First-principles data

- reduced-density amorphous InGaZnO$_{4}$ (ρ = 5.24 g cm⁻³), O atom (bonded to 1 In, 1 Ga and 1 Zn at 1.84 to 2.11 Å), no defects, quench #4: r2SCAN with semicore states (remark: such values missed their lab check; a learned potential made the glass) electric quadrupole coupling constant C_Q of the O-17 nucleus 5.85 MHz